| Crystal | Case | Functional | Remark | d_min(O–Al) [angstrom] | Distance from O to its farthest bonded Al neighbor [angstrom] |
|---|---|---|---|---|---|
| bare amorphous Al2O3 | surface O atom (bonded to 2 Al; 2.8 Å below the adsorbate-free surface's top heavy atom) beside reacted acetylacetone (enol) (split into C5H7O2 (on Al) and H (on O)), coverage 0.90 per nm² | r2SCAN+rVV10 | one small patch, and a learned potential made the glass; other products may be lower | 1.72 | 1.73 |